First-principles data

We ran DFT-PBEsol on AlGaBP3 in Imm2, no. 44 and found that its volume is 17 Å³ per atom.

When AgAcSO6 in P312, no. 149 is calculated with DFT-r2SCAN, the volume is 13 Å³ per atom.